Simulation summary

crystal & system & method & remark & result \\
\hline
Ge–O bond cleavage in GeF$_{3}$-OGe(OH)$_{3}$ (a cluster model of GeO$_{2}$) by HF$_{2}$⁻ in aqueous solution & associative attack at 1 molar etchant, with 3 more water molecules included explicitly & ωB97M-V/SMD//B3LYP-D4 & this method missed its lab check & gas-phase electronic part of the Gibbs energy barrier at 25 °C -39.1 kJ/mol; continuum solvation part of the Gibbs energy barrier at 25 °C 101.5 kJ/mol; zero-point part of the Gibbs energy barrier at 25 °C -6.5 kJ/mol; thermal enthalpy part of the Gibbs energy barrier at 25 °C -1.6 kJ/mol; entropic (-TΔS) part of the Gibbs energy barrier at 25 °C 1.0 kJ/mol \\
Ir(111), with a quarter layer of O in fcc hollows (2×2) & surface Ir atom (bonded to 9 Ir, and to C of the adsorbate; 1.1 Å below the adsorbate-free surface's top heavy atom) beside intact adsorbed (1,3-cyclohexadiene)(methylcyclopentadienyl)iridium, coverage 0.98 per nm² & PBEsol ΔSCF on r²SCAN+rVV10 geometries & its lab check passed, but had no case like this; partly dissociated, with a bond stretched by over 18%; a bond of the surface opens & core-level Ir 4f7/2 binding-energy shift (relative to the substrate's own line) -0.39 eV \\
6-cation-layer free-standing (001) slab of C2/m θ-Al$_{2}$O$_{3}$ & planes indexed in a 11.8 Å × 2.9 Å × 5.6 Å cell, no surface passivation, after in-plane cell relaxation, using pre-relaxation areas & HSE06 on r²SCAN+rVV10 geometries & not checked against measurements; the k-mesh can miss a band edge & ionisation energy (mean of both faces) 9.47 eV; electron affinity (mean of both faces) 4.49 eV \\
amorphous Ga-Zn-O with Ga:Zn = 1:5 & O atom (bonded to 1 Ga and 3 Zn; 3.64 Å from the defect) at an O vacancy holding two H (charge +2; as one H on metal and a hydroxyl; the missing O was bonded to 2 Ga and 1 Zn; nearest metals Ga at 1.7 Å, Zn at 2.0 Å, Ga at 2.9 Å, Zn at 3.0 Å and Ga at 3.3 Å) & r²SCAN & such values missed their lab check; a learned potential made the glass & quadrupole coupling C_Q of ¹⁷O -2.91 MHz; field-gradient asymmetry η 0.65 \\
a-InGaZnO (In:Ga:Zn = 1:2:1) & Zn atom (bonded to 4 O at 1.90 to 2.02 Å), melt-quench model no. 5, without defects & HSE06 on r²SCAN geometries & such values missed their lab check; a learned potential made the glass & quadrupole coupling C_Q of ⁶⁷Zn 17.3 MHz \\
m-HfO$_{2}$ & C-Sn pair (C$_{\mathrm{O}}$–Sn$_{\mathrm{Hf}}$), 4-fold Hf-coordinated O site, mean distance 2.20 Å, total magnetic moment 1 μB for q = -1 and 0 μB for q = -2 & r²SCAN & one charge is never the lowest (negative U); the host also self-traps holes; such barriers missed their lab check, and real ones can be far lower & Marcus capture barrier (hole capture at charge -2) 0.52 eV \\
Si$_{0.5}$Ge$_{0.5}$(100) with OH on the Si atom and H on the Ge atom of every dimer, alternating sides along the row & band of the Si-O stretch of OH bonded to Si (2 modes per cell) at the reacting site after the step O-H* + MoO2Cl2 → O-MoO2Cl* + HCl, 1.2 nm² surface cell & rev-vdW-DF2 & one random arrangement of the alloy; the product may have lower forms & mean length of the stretching bonds 1.665 Å \\
SiO$_{2}$/Si$_{0.75}$Ge$_{0.25}$(110) strained to Si & O atom (bonded to 1 B at 1.36 Å and 1 Si at 1.62 Å with an angle of 130°; bonded to the added B; 5.2 Å into the amorphous SiO2 from the interface) at a Si dangling bond (backed by three O) with B in place of the Si (charge 0; 4.1 Å into the amorphous SiO2 from the interface) in a stack & PBEsol ΔSCF on HSE06 geometries & atoms' shifts narrowly missed their lab check; one small model of the interface & core-level O 1s binding-energy shift (relative to the mean line inside the amorphous SiO2 without the defect) 0.12 eV; initial-state part of the O 1s shift (relative to the mean line inside the amorphous SiO2 without the defect) 0.06 eV; final-state (screening) part of the O 1s shift (relative to the mean line inside the amorphous SiO2 without the defect) 0.06 eV \\
a 5-atom Nb cluster on bare TiN(111), ending in Ti & lowest heaped or upright form & PBEsol & includes a change of the slab's own moment; the slab's magnetism may be an artefact & shortest Nb-Nb distance within the cluster 2.42 Å; shortest distance to a surface Ti atom 2.66 Å; net Bader charge on the cluster -1.45 e; net Hirshfeld spin moment on the cluster 0.0 μB; adhesion energy against the free cluster frozen in this shape (positive if bound) 14.50 eV \\
NO on CH$_{2}$CHCH$_{2}$-precovered Ru(0001) (2.9 CH$_{2}$CHCH$_{2}$/nm²) & supercell area of 1.02 nm² & optB88-vdW//rev-vdW-DF2 & the same calculation in rev-vdW-DF2 missed its lab check on clean surfaces & adsorption energy (negative if bound) -2.97 eV; change in adsorption energy from the clean surface (positive if weaker) -0.17 eV \\
α-cristobalite SiO$_{2}$(101) with a single-silanol density of 4.9 nm⁻² & band of the Si-O stretch of OH bonded to Si (mixed with the bend of OH bonded to Si; motion of the slab's own bonds; 5 modes per cell) at the reacting site before the step O-H* + RuCp2 → O-Ru(C5H5)* + CpH, 1.6 nm² surface cell & rev-vdW-DF2 & - & mean length of the stretching bonds 1.644 Å \\
amorphous In-Zn oxide (In:Zn = 2:1) & O atom (neighbours Zn at 1.98 Å (which has 4 O), In at 2.07 Å (6 O), In at 2.25 Å (6 O)), defect-free, quenched sample 7, 1 eV broadening, energy scale calibrated to ZnO's measured peak & r²SCAN with half a core hole & such values missed their lab check; a learned potential made the glass & onset of the O K-edge absorption (where the cross-section reaches 0.25 Mb) 530.92 eV; centroid of the O K-edge absorption (over 528 to 548 eV) 538.01 eV; peak energy of the O K-edge absorption (1st of 3 peaks) 532.9 eV; peak energy of the O K-edge absorption (2nd of 3 peaks) 535.2 eV; peak energy of the O K-edge absorption (3rd of 3 peaks) 537.0 eV \\
InGaZnO$_{4}$ (amorphous, 6.9 surface OH per nm²) & surface O atom (bonded to Ga, and to Zr of the adsorbate; 0.5 Å below the adsorbate-free surface's top heavy atom) beside the adsorbed product of the step O-Zr(NMe2)3* + H2O → O-Zr(NMe2)2(OH)* + HNMe2 (earlier: Zr(NMe2)4 binds at O-H and loses NMe2 as HNMe2), surface coverage 0.86 nm⁻² & PBEsol ΔSCF on r²SCAN+rVV10 geometries & its lab check passed, but had no case like this; one small patch, and a learned potential made the glass; the surface is metastable, as it has a lower form; the product may have lower forms & core-level O 1s binding energy (from the vacuum level of the adsorbate-free surface, calibrated to one measured line) 535.11 eV; core-level O 1s binding-energy shift (relative to the substrate's own line) 0.46 eV \\
amorphous In-Ga-O with In:Ga = 2:1 & Ga atom (bonded to 4 O; 3.82 Å from the defect) at interstitial H (charge -1; as H on metal; nearest metals In at 1.9 Å, In at 2.0 Å, In at 2.3 Å, Ga at 3.2 Å and In at 3.3 Å) & r²SCAN & such values missed their lab check; a learned potential made the glass; usually not the lowest form at this charge & quadrupole coupling C_Q of ⁷¹Ga 12.6 MHz; field-gradient asymmetry η 0.69 \\
SiH$_{2}$CH$_{3}$ adsorbed on the Si-terminated (111) face of NiSi$_{2}$ after preadsorption of 1.7 PF$_{3}$ species per nm² & supercell area of 1.15 nm² & rev-vdW-DF2 & this method missed its lab check on clean surfaces; an adsorbed state may be short-lived & formation energy (against CH4(g), SiH4(g) and H2(g)) -0.58 eV; change in adsorption energy from the clean surface (positive if weaker) -0.08 eV \\
adsorbate-free GaSb(110) & etch step *Ga + *SbH2 + HCl(g) → *Ga-Cl + SbH3(g) (HCl turning SbH2 into SbH3; once the site has reacted with 2 HCl), cell area 1.58 nm² & HSE06-D3(BJ)//r²SCAN+rVV10 & not checked against measurements; a better way to the gas may need less; a higher saddle may lie on the way; the saddle covers only a later part of the step & overall barrier (largest rise from any state to a later one, desorption included) 1.76 eV \\